Q: What does PBE give for the (110) surface of CsCl-type caesium hydride (10.9 Å film)?
A: The electron affinity χ is 0.79 eV.

Q: What does MACE-MPA-0 (machine-learned potential) give for the (110) surface of L21 Ni2MnGe (6.1 Å film)?
A: The E_surf is 1.34 J/m2.

Q: What does PBEsol give for Ta substituting for Sn in MgZnSnO4 (Imma) (1 in 4)?
A: The lattice parameter a is 6.086 Å, the b-axis length is 6.143 Å, the unit-cell parameter c is 8.647 Å, the average bond length at the dopant site (4 nearest neighbors) is 1.871 Å and the volume change per atom is 1.044 %.

Q: What does PBEsol give for a sheet of SnHfTeSSe2?
A: The calculated Eg is 0.00 eV.